Simulation summary

Task: estimate the DFT (r2SCAN) result for Si substituting for Ru at the Σ7 (321)[-111] symmetric tilt grain boundary in CsCl-type RuAl (1.0 solute atoms per nm²) (remark: not checked against measurements).
Answer: segregation energy at the most favourable site relative to the corresponding bulk RuAl site, negative if bound -1.16 eV